Simulation summary

A surface O atom (bonded to Si, and to Si of the adsorbate; 0.4 Å below the adsorbate-free surface's top heavy atom) beside the adsorbed product of the step O-H* + SiMe2(NMe2)2 → O-SiMe(NMe2)2* + CH4 on amorphous SiO2 with 4.1 OH per nm² (coverage 0.69 per nm²) was studied in r²SCAN on r²SCAN+rVV10 geometries (remark: one small patch, and a learned potential made the glass; the surface is metastable, as it has a lower form; the product may have lower forms), where its Bader charge on O in the ground state equals -1.63 e and its O Bader charge (core-hole state, incl. hole charge) equals -0.91 e.
Al-substituted Ir(111) (one host atom replaced in the top layer) was studied in rev-vdW-DF2, where its z(Al) − z(top atoms of clean surface) equals 0.11 angstrom, its off-centre displacement of the aluminum atom equals 0.11 angstrom, its minimum Al–Ir interatomic distance equals 2.75 angstrom, its Bader charge on Al equals 1.79 e and its largest atomic displacement in the host lattice equals 0.03 angstrom.
Within LDA on r²SCAN+rVV10 geometries, a freestanding (10-10)-oriented film of wurtzite AlN (P63mc, 6 cation layers thick) (clean surface, 3×2 supercell) (remark: not checked against measurements) is found to have a surface energy γ (mean of both faces) of 2.46 J m⁻², an E_rel (ref. bulk WZ, P63mc) of 395.1 meV per cation and an abs(E_vac(top face) − E_vac(bottom face)) of 0.00 eV.
wurtzite Ga0.75Sc0.25N containing 8.33 at.% lutetium relative to total cations (no applied stress, one SQS realization with cell contents Ga32Sc12Lu4N48) was studied in HSE06 (remark: not checked against measurements), where its a lattice parameter equals 3.323 angstrom and its c lattice parameter equals 5.209 angstrom.
cyclo[CCHCHCHCH]* → CHCHCHCHC* on Mo(321) was studied in harmonic transition-state theory on rev-vdW-DF2 (remark: this method missed its lab check on barriers; the barrier may be far too high, as the path may not begin at the reactant's lowest pose), where its decadic logarithm of the forward rate coefficient in s⁻¹ at 200 °C equals 3.4, its decadic logarithm of the forward rate coefficient in s⁻¹ at 300 °C equals 5.1, its decadic logarithm of the forward rate coefficient in s⁻¹ at 400 °C equals 6.3 and its log10 kr (s⁻¹) for the reverse reaction at 300 °C equals -0.6.
Within B2GP-PLYP-D3(BJ)//ωB97X-D3(BJ), dissociative ionization of gaseous Ru(C2H4)(CO) to Ru(CO)⁺ + C2H4 + 2e⁻ by electron impact (remark: not checked against measurements; a ground state's spin is unsure) is found to have an Eth (thermochemical, 0 K) of 9.40 eV.
Within one-shot HSE06 on r²SCAN+rVV10 orbitals and geometries, a vacuum-separated ZrO2 (100) slab containing 8 cation planes and constructed from the tetragonal structure (space group P42/nmc) (indexing cell 3.6 Å × 3.6 Å × 5.2 Å, NH3 uptake of 1 per 37 Å² per side) (remark: not checked against measurements; it may have no barrier to the lower form; rough, as the bare film leaves this phase; only metastable) is found to have a mean NH3 uptake energy per molecule, relative to the adsorbate-free film (negative if downhill) of -0.474 eV.
Within scalar-relativistic r²SCAN, an isolated pair of neutral Cl and Te atoms (lowest electronic state found, positive if the Te end is positive) is found to have an electric dipole moment at an internuclear distance of 1.2 Å of -2.48 D, an electric dipole moment at an internuclear distance of 1.3 Å of -2.50 D, an electric dipole moment at an internuclear distance of 1.4 Å of -2.34 D, an electric dipole moment at an internuclear distance of 1.5 Å of -2.05 D, an electric dipole moment at an internuclear distance of 1.6 Å of -1.71 D and an electric dipole moment at an internuclear distance of 1.8 Å of -0.91 D.
Within rev-vdW-DF2, B2 adsorbed on RhAl(110) exposing both Al and Rh atoms (remark: this method missed its lab check) is found to have a ΔEf [BH3(g)/H2(g) reference] of -0.60 eV.
Within PW6B95-D3(BJ)//ωB97X-D3(BJ), the gas-phase addition reaction of MoOCl4 with NH3 giving Mo(NH2)(OH)Cl4 (remark: not checked against measurements) is found to have a singlet TS enthalpy relative to isolated reactants (T = 298 K) of 145.6 kJ mol⁻¹.
Within transition-state theory on CCSD(T)//PBE0-D3(BJ), the gas-phase reaction IrI3 + NH3 → IrI2(NH2) + HI (remark: not checked against measurements; a ground state's spin is unsure; the program warned about an electronic state; the products need a change of spin; the barrier from the reactants' complex may be much higher) is found to have a log10 of the effective first-order rate constant in s⁻¹ for 100 Pa of coreactant at 200 °C of 1.6, a log10 of the effective first-order rate constant in s⁻¹ for 100 Pa of coreactant at 300 °C of 1.8 and a log10 of the effective first-order rate constant in s⁻¹ for 100 Pa of coreactant at 400 °C of 2.0.
Within HSE06, interstitial S inside the layer of free-standing Janus 2H-MoSSe monolayer (remark: the same atoms are lower as another defect; such values missed their lab check) is found to have an E(-/0) - E_VBM of 2.21 eV, an E_CBM - E(-/0) of -0.10 eV and an absolute (0/-1) transition level (vacuum level = 0) of -3.86 eV.
Within optB88-vdW//r²SCAN+rVV10, an inhibitor layer of butanal (bound by butanal → C4H7O* + ½ H2) on pristine W(110) (cell footprint 1.48 nm²) (remark: r2SCAN+rVV10 missed its lab check on layers' densities and losses) is found to have a reaction energy per newly adsorbed molecule as the surface density rises from 0 to 0.7 molecules/nm² of -1.99 eV, a reaction energy per newly adsorbed molecule as the surface density rises from 0.7 to 1.3 molecules/nm² of -1.99 eV, a reaction energy per newly adsorbed molecule as the surface density rises from 1.3 to 2 molecules/nm² of -2.12 eV, a reaction energy per newly adsorbed molecule as the surface density rises from 2 to 2.7 molecules/nm² of -1.82 eV, a reaction energy per newly adsorbed molecule as the surface density rises from 2.7 to 3.4 molecules/nm² of -1.56 eV and a reaction energy per newly adsorbed molecule as the surface density rises from 3.4 to 4 molecules/nm² of -1.69 eV.
polar orthorhombic (Pca21) HfO2 with Ce on 6.25% of the cation sites ((001) film at +2% biaxial strain, one quasi-random Hf30Ce2O64 cell, uniform polarization reversal with the polar and spacer layers swapping roles) was studied in LDA (remark: the same calculation in r2SCAN+rVV10 missed its lab check; real films switch at far lower fields), where its forward intrinsic coercive field (maximum-slope estimate from the switching path) equals 23.2 MV/cm and its intrinsic coercive field from the maximum slope of the switching path, backward equals 23.6 MV/cm.
H2 adsorbed on a full inhibitor layer of trimethoxy(propyl)silane (bound by Si(nPr)(OMe)3 + H* → SiC5H13O2* + CH4O; 1.6 per nm²) on amorphous Ta2O5 with 4.7 OH per 100 Å² of surface (1.27 nm² supercell, gas pressure 10 Pa) was studied in transition-state theory on r²SCAN+rVV10 (remark: this method missed its lab check on layers' densities and losses; one patch of a glass that a learned potential made; the slab has a lower form), where its log10(θ) at adsorption-desorption equilibrium for the intact molecule, 250 °C, reactions ignored equals -8.7.
A Cl_i center in elemental ruthenium (Ru) (P63/mmc) (P_HCl = P_H2 = 1 bar, solid solution only, compounds not considered) was studied in r²SCAN+rVV10 on rescaled r²SCAN geometries (remark: not checked against measurements; the small cell strains the interstitial, raising its energy), where its common logarithm of the equilibrium Cl-to-host atom ratio in solid solution at 100 °C equals -109.9, its common logarithm of the equilibrium Cl-to-host atom ratio in solid solution at 400 °C equals -63.3 and its common logarithm of the equilibrium Cl-to-host atom ratio in solid solution at 800 °C equals -41.6.